{"compound": "(001)-oriented polar orthorhombic Hf₀.₅Zr₀.₅O₂ (space group Pca2_1) between short-circuited (110)-oriented molybdenum electrodes", "system": "8 cation planes thick, ordered alloy, bcc Mo strained to fit the film, abrupt single-domain model, polarization counted from cubic fluorite, with Al in place of the metal of the electrode's first plane at its top interface, polarized away from the top interface", "method": "r2SCAN+rVV10", "remark": "not checked against measurements; an electrode reconstructed", "mid-film out-of-plane polarization as a fraction of the bulk value [%]": 103}